| Crystal | Case | Theory | Remark | Result |
|---|---|---|---|---|
| pristine W(110) | reaction MoOCl4 → MoOCl3* + Cl*, 1.13 nm² cell | optB88-vdW//r²SCAN+rVV10 | not checked against measurements | reaction energy (from the separated reactants to the adsorbed products, with the surface annealed) -6.55 eV |
| the reaction cyclo[C(CH2CH3)CCHCHCH]* → cyclo[C(CHCH3)CCHCHCH]* + H* on Ru(10-15) | - | r²SCAN+rVV10//rev-vdW-DF2 | not checked against measurements | reaction energy (each species adsorbed separately) -0.35 eV |
| surface reaction of acac ligands with adsorbed NH3 to adsorbed Hacac and NH2 on Mo(110) | Hacac: acetylacetone (enol), acac: acetylacetonate | RPBE//rev-vdW-DF2 | not checked against measurements | reaction energy (each species adsorbed separately) 0.61 eV |
| reaction Ti(N(CH3)2)2(NH2)Cl2* → Ti(N(CH3)2)2(HCl)(NH)Cl* on N/Ti-terminated TiN(100) | - | optB88-vdW//rev-vdW-DF2 | this method puts whole depositions too far uphill | reaction energy (each species adsorbed separately) 1.42 eV |
| hydroxylated hexagonal La2O3(0001), with 10.0 OH per nm² | etch step *La + *OH + HBr(g) → *La-Br + H2O(g) (HBr turning OH into H2O), 1.20 nm² cell | HSE06-D3(BJ)//r²SCAN+rVV10 | not checked against measurements; the surface has many forms, and lower ones may exist; the surface is metastable, as it has a lower form | reaction energy (from the separated reactants to the separated products) -1.51 eV; reaction energy (from the separated reactants to the separated products, at the best site found) -1.74 eV; reaction energy (from the separated reactants to the adsorbed products, before desorption) -1.87 eV |
| splitting of chemisorbed SiH3OH into adsorbed SiH2OH and a hydrogen adatom on Si-terminated Mo3Si(110) | - | r²SCAN+rVV10//rev-vdW-DF2 | not checked against measurements | reaction energy (each species adsorbed separately) 0.13 eV |
| otherwise clean Si(001)-2×1 with one C atom replacing the atom at the nearest equivalent top site not bonded to the site | reaction SiH2* → SiH* + H* (decomposition of an adsorbed fragment; the group's H moves to a surface Si atom that is two bonds from its site) bridging the two atoms of one dimer (Si and Si), 2.36 nm² cell | rev-vdW-DF2//r²SCAN+rVV10 | not checked against measurements; the path was followed in a higher electronic state | reaction energy 0.16 eV |
| reaction Al(CH3)3* → Al(CH3)2* + CH3* on Al/Ni-terminated NiAl(110) precovered with 7.5 Cl per nm² | 0.94 nm² cell | r²SCAN+rVV10//rev-vdW-DF2 | this method puts whole depositions too far uphill; the layer rearranges into a higher form than its reference, and a lower one may exist | reaction energy (each species adsorbed separately) -0.84 eV |
| amorphous SiO2 film surface with an areal OH density of 4.1/nm² | reaction [C5H13O2Si]* + Ru(tmm)(CO)3 → [C5H13O2Si]Ru(tmm)(CO)2* + CO (Ru(tmm)(CO)3 = tricarbonyl(trimethylenemethane)ruthenium) at a full inhibitor layer of trimethoxy(propyl)silane (bound by Si(nPr)(OMe)3 + H* → SiC5H13O2* + CH4O; 2.8 per nm²), 1.45 nm² cell | r²SCAN+rVV10 | not checked against measurements; one patch of a glass that a learned potential made; the slab has a lower form | reaction energy (from the separated reactants to the adsorbed products) 1.11 eV |
| reaction Si(CH3)(N(C(CH3)(NCH(CH3)2))(CH(CH3)2))* → iPr-amd* + SiCH3* on Cu(111) | iPr-amd: N,N'-diisopropylacetamidinate | RPBE//rev-vdW-DF2 | not checked against measurements | reaction energy (each species adsorbed separately) 0.17 eV |
| reaction Ir(MeCp)(cod)* → Ir(cod)* + (MeCp)* on Ir(211) | cod: 1,5-cyclooctadiene | optB88-vdW//rev-vdW-DF2 | this method puts whole depositions too far uphill | reaction energy (each species adsorbed separately) -1.60 eV |
| elementary step CNH* → CN* + H* on the N-terminated (10-11) surface of ε-phase TaN | - | optB88-vdW//rev-vdW-DF2 | not checked against measurements | reaction energy (each species adsorbed separately) -0.75 eV |
| a-Si4O5N2 | reaction Si-O + HF → Si-F + H-O of one molecule with one Si-O bond, at one 1.64 Å bond picked for a low transition state, with the attacked Si bonded to 3 O and 1 N, and the leaving O to 2 Si at an angle of 94° to the bond | r²SCAN+rVV10 | this method missed its lab check on reaction energies; a learned potential made the glass | reaction energy (from the free gas and the empty glass, negative if favourable) -1.26 eV |
| amorphous Al2O3 film surface with an areal OH density of 7.2/nm² | reaction EtSH → SEt* + H* (by S-H scission; EtSH = ethanethiol), 1.11 nm² cell | ωB97M-V//r²SCAN+rVV10 | not checked against measurements; one patch of a glass that a learned potential made; the slab has a lower form | reaction energy (from the separated reactants to the adsorbed products) -0.23 eV |
| a-BN (sp²) | reaction B-N + H2 → B-H + H-N of one molecule with one B-N bond, mean over 3 typical bonds | r²SCAN on r²SCAN+rVV10 geometries | the same calculation in r2SCAN+rVV10 missed its lab check on reaction energies; the glass is a bond-switching model; at some sites the attacked bond doesn't fully break | reaction energy (from the free gas and the empty glass, negative if favourable) 0.55 eV |
| CH3CH(CH3)O transfer from adsorbed AlH2(CH3CH(CH3)O) to the Al-terminated Al3Ti(110) surface (leaving adsorbed AlH2) | - | optB88-vdW//rev-vdW-DF2 | this method puts whole depositions too far uphill | reaction energy (each species adsorbed separately) 0.43 eV |